Computed values

VCrRuGa (No. 216) by PBEsol+SOC (remark: doubtful) -> magnetization M 0.47 μB per atom
(110)-oriented HfNbMn<sub>2</sub> surface (No. 123), 8.7 Å film by MVS -> magnetization M 0.77 μB per atom
YTi2Ga2 (I4/mmm), (100) surface, 4.0 Å film by PBEsol -> magnetization M 0.50 μB per atom
CoPt<sub>2</sub> (No. 139) by PBEsol -> magnetization M 0.86 μB per atom
Cs<sub>4</sub>CrSe<sub>2</sub>S<sub>2</sub> (No. 5) by HSE06 -> magnetization M 0.22 μB per atom
Fe3Co5 (I4/mmm) by optB86b-vdW+SOC -> magnetization M 1.89 μB per atom
Mn<sub>2</sub>Fe<sub>5</sub>Co (No. 107) by r2SCAN -> magnetization M 2.77 μB per atom
(110)-oriented Fe<sub>4</sub>PdNi<sub>5</sub> surface (No. 47), 6.1 Å film by HSE03 -> magnetization M 1.69 μB per atom
VCr4Al, (101) film, about 8 Å thick by PBEsol -> magnetization M 0.00 μB per atom
ThCr2Si2-type ErFe₂Ge₂ by PBEsol -> magnetization M 0.83 μB per atom
Sr2NiO3Cl, (100) film, about 8 Å thick, with Co for the outermost Ni by optPBE-vdW -> magnetization M 0.23 μB per atom
NbV4Mn5 (P4/mmm), (110) surface, 8.1 Å film by PBEsol (remark: doubtful) -> magnetization M 0.21 μB per atom
Cs2Ag2CrTe4 (C2/m) by r2SCAN -> magnetization M 0.30 μB per atom
(001)-oriented CrPd<sub>5</sub>Au<sub>6</sub> surface (No. 71), 17.9 Å film by optPBE-vdW (remark: not the ground state) -> magnetization M 0.32 μB per atom
Ba<sub>2</sub>SrMnO<sub>6</sub> (No. 225) by PBEsol -> magnetization M 0.10 μB per atom
MoTlOCl<sub>4</sub> (No. 5), atomically thin sheet, 2 layers by MS-PBEl -> magnetization M 0.14 μB per atom